Simulation summary

According to r2SCAN+rVV10, a Hf atom (in C9H16HfN2; bonded to 2 N and 6 C, and to 2 O of the surface) of the adsorbed product of the step O-Hf(C5H5)(NMe2)2* + O → O-Hf(C5H5)(NMe2)(NMeCH2)* + OH (earlier: HfCp(NMe2)3 binds at O-H and loses NMe2 as HNMe2) on monoclinic HfO2(-111) hydroxylated to 2.3 bridged and 2.3 terminal OH groups/nm² (surface concentration Γ = 0.76 nm⁻²) (remark: the product may have lower forms) has a shortest bond length Hf-N of 2.23 Å, a longest bond length Hf-N of 2.30 Å, a shortest bond length Hf-C of 2.51 Å, a longest bond length Hf-C of 2.58 Å, a shortest bond length Hf-O (to the surface) of 1.96 Å and a longest bond length Hf-O (to the surface) of 2.21 Å.
At the r2SCAN+rVV10 level, a Hf atom (in C4H12HfN2; bonded to 2 N, and to 4 O of the surface) of the adsorbed product of the step O-H* + O-Hf(NMe2)3* → (O)2Hf(NMe2)2* + HNMe2 (earlier: Hf(NMe2)4 binds at O-H and loses NMe2 as HNMe2) on surface-hydroxylated m-ZrO2(-111) (4.5 OH_br/nm²) (surface concentration Γ = 0.75 nm⁻²) (remark: the product may have lower forms) shows a shortest bond length Hf-N of 2.04 Å, a longest bond length Hf-N of 2.20 Å, a shortest bond length Hf-O (to the surface) of 1.93 Å, a longest bond length Hf-O (to the surface) of 2.47 Å and a height above the adsorbate-free surface's top heavy atom of 0.7 Å.